Computed values

Within a mean-field microkinetic model on optB88-vdW//rev-vdW-DF2 (worse than guessing on published processes), thermal ALD of Cu on Cu(111) from Cu(hfac)(cod), then (CH3)2NNH2 (doses: 10 Pa for 2 s then 100 Pa for 10 s, with 5 s purges, cod: 1,5-cyclooctadiene, hfac: hexafluoroacetylacetonate) (remark: this model missed its lab check; the precursor already loosens a ligand as it lands; the model has no sink for the precursor's carbon, so any that stays limits growth; no growth of Cu; that may be false, as this functional puts deposition too far uphill) is found to have a net growth per cycle (GPC) of Cu at 100 °C of 0.047 atoms/nm².